Computed values

rVV10 predicts that Y4Sb2S3 (P-3m1) has a bulk elastic modulus of 39 GPa. MACE-MPA-0 (machine-learned potential) predicts that Zr2SrBaO6 (R3) has a bulk elastic modulus of 104 GPa. PBEsol gives Mn2SnO4 (Cmmm) a bulk elastic modulus of 110 GPa. MACE-MPA-0 (machine-learned potential) gives Al2PtFe (P4/mmm) a bulk elastic modulus of 219 GPa.